DFT results

Task: estimate the r2SCAN+SOC result for a (100)-oriented surface of Nb$_6$WRh intermetallic [I4/mmm] (slab thickness = 4.6 Å).
Answer: average DOS within approximately ±0.2 eV of the Fermi level 1.198 states/eV per atom

Task: estimate the r2SCAN result for a neutral Sr monovacancy (site 2 of 2) in Sr$_2$RhZn intermetallic [R3m] (28-atom simulation cell).
Answer: average DOS within approximately ±0.4 eV of the Fermi level 0.563 states/eV per atom